formula	space group	method	remark	result	experimental value
γ-Fe	-	PBEsol	not the ground state; doubtful	Hill shear modulus 188.7 GPa; polycrystalline Young's modulus (Hill) 467.7 GPa; second-order elastic constant C11 453.3 GPa; second-order elastic constant C12 221.9 GPa; second-order elastic constant C44 261.9 GPa	Young's modulus 120 GPa (austenite (fcc), 1185 K, dynamic technique), C11 154 GPa (γ (fcc), single crystal, 1428 K, adiabatic, approximate), C12 122 GPa (fcc, 1428 K), C44 77 GPa (fcc, 1428 K); Fe (Im-3m): shear modulus 81 GPa (industrial pure iron)
Cu3Au-type MnNi₃	-	SevenNet-0 (machine-learned potential)	-	Hill shear modulus 59.24 GPa; polycrystalline Young's modulus (Hill) 160.2 GPa; second-order elastic constant C11 240.2 GPa; second-order elastic constant C12 151.3 GPa; second-order elastic constant C44 71.80 GPa	-
LaRu₃Pb₂	No. 191	PET-OMat-S (machine-learned potential)	-	Hill shear modulus 48.29 GPa; polycrystalline Young's modulus (Hill) 127.7 GPa; second-order elastic constant C11 160.4 GPa; second-order elastic constant C12 88.90 GPa; second-order elastic constant C13 89.92 GPa; second-order elastic constant C33 239.8 GPa	-
ZnCdIn₄Se₈	No. 5	PET-OMat-S+D3(BJ) (machine-learned potential)	-	Hill shear modulus 16.67 GPa; polycrystalline Young's modulus (Hill) 42.89 GPa; polycrystalline Poisson's ratio ν (Hill average) 0.286; aggregate compressional wave velocity V_P 3.196 km/s; S-wave velocity of the polycrystalline material 1.749 km/s; Debye temperature Θ_D from the average sound velocity 192.1 K	-
TaTiMo₂	No. 10	PET-MAD-S 1.6 (machine-learned potential)	-	Hill shear modulus 54.46 GPa; polycrystalline Young's modulus (Hill) 146.8 GPa; polycrystalline Poisson's ratio ν (Hill average) 0.347; aggregate compressional wave velocity V_P 4.673 km/s; S-wave velocity of the polycrystalline material 2.260 km/s; Debye temperature Θ_D from the average sound velocity 297.8 K	-
AlB2-type NbB₂	-	PET-OMat-S (machine-learned potential)	-	Hill shear modulus 203.0 GPa; polycrystalline Young's modulus (Hill) 484.3 GPa; second-order elastic constant C11 563.9 GPa; second-order elastic constant C12 87.63 GPa; second-order elastic constant C13 165.8 GPa; second-order elastic constant C33 407.5 GPa	Young's modulus 630 GPa
GeHf2N4	Pm	PET-OMat-S (machine-learned potential)	-	Hill shear modulus 37.59 GPa; polycrystalline Young's modulus (Hill) 102.2 GPa; polycrystalline Poisson's ratio ν (Hill average) 0.360; aggregate compressional wave velocity V_P 4.785 km/s; S-wave velocity of the polycrystalline material 2.240 km/s; Debye temperature Θ_D from the average sound velocity 301.9 K	-
Cd₂In₂O₅	No. 194	MACE-MPA-0 (machine-learned potential)	-	Hill shear modulus 25.65 GPa; polycrystalline Young's modulus (Hill) 71.69 GPa; second-order elastic constant C11 157.5 GPa; second-order elastic constant C12 119.7 GPa; second-order elastic constant C13 78.82 GPa; second-order elastic constant C33 180.1 GPa	-
Ba₂AlTaO₆	No. 123	SevenNet-0 (machine-learned potential)	-	Hill shear modulus 96.47 GPa; polycrystalline Young's modulus (Hill) 238.0 GPa; polycrystalline Poisson's ratio ν (Hill average) 0.234; aggregate compressional wave velocity V_P 6.182 km/s; S-wave velocity of the polycrystalline material 3.644 km/s; Debye temperature Θ_D from the average sound velocity 508.4 K	-
SrInPb	No. 62	MACE-MPA-0 (machine-learned potential)	-	Hill shear modulus 10.29 GPa; polycrystalline Young's modulus (Hill) 27.47 GPa	-
In₂GaAlO₆	No. 146	MACE-MPA-0 (machine-learned potential)	-	Hill shear modulus 81.03 GPa; polycrystalline Young's modulus (Hill) 211.3 GPa; second-order elastic constant C11 309.3 GPa; second-order elastic constant C12 138.9 GPa; second-order elastic constant C13 107.4 GPa; second-order elastic constant C33 293.8 GPa	-
Ta₇TiC₈	No. 47	PET-OMat-S (machine-learned potential)	-	Hill shear modulus 178.6 GPa; polycrystalline Young's modulus (Hill) 450.0 GPa; polycrystalline Poisson's ratio ν (Hill average) 0.260; aggregate compressional wave velocity V_P 6.465 km/s; S-wave velocity of the polycrystalline material 3.683 km/s; Debye temperature Θ_D from the average sound velocity 546.0 K	-
KNbS3	R3m	PBEsol	-	Hill shear modulus 18.79 GPa; polycrystalline Young's modulus (Hill) 50.72 GPa; second-order elastic constant C11 98.37 GPa; second-order elastic constant C12 42.56 GPa; second-order elastic constant C13 37.42 GPa	-
ordered HgSe₀.₇₅Te₀.₂₅	No. 156	Stillinger-Weber (force field)	-	Hill shear modulus 16.83 GPa; polycrystalline Young's modulus (Hill) 45.21 GPa; second-order elastic constant C11 70.45 GPa; second-order elastic constant C12 37.67 GPa; second-order elastic constant C13 34.94 GPa; second-order elastic constant C33 77.05 GPa	-
CrTiRu2O8	P2/m	PET-MAD-S 1.6 (machine-learned potential)	-	Hill shear modulus 121.2 GPa; polycrystalline Young's modulus (Hill) 312.0 GPa; polycrystalline Poisson's ratio ν (Hill average) 0.287; aggregate compressional wave velocity V_P 8.297 km/s; S-wave velocity of the polycrystalline material 4.537 km/s; Debye temperature Θ_D from the average sound velocity 696.7 K	-
Ga₂AlN₃	No. 71	PBEsol	-	Hill shear modulus 168.7 GPa; polycrystalline Young's modulus (Hill) 410.9 GPa; polycrystalline Poisson's ratio ν (Hill average) 0.218; aggregate compressional wave velocity V_P 8.565 km/s; S-wave velocity of the polycrystalline material 5.143 km/s	-